DFT results

At the PET-OMat-S (machine-learned potential) level, Ga5NPAs3 (space group P1) (ordered Cm structure with 37% unlike-atom pairs) shows an energy relative to the Cm order with 42% unlike pairs of 6.065 meV/atom.

According to HSE06+D3, W2MoSe3STe2 (space group P1) (ordered P1 structure with 38% unlike-atom pairs) has an energy relative to the Cm order with 42% unlike pairs of -4.612 meV/atom.

At the DFT-LDA level, ordered Si0.75Ge0.25C (space group P3m1) (remark: doubtful: it includes the strain energy of another functional's geometry) shows an energy relative to the Cm order with 42% unlike pairs of 3.612 meV/atom.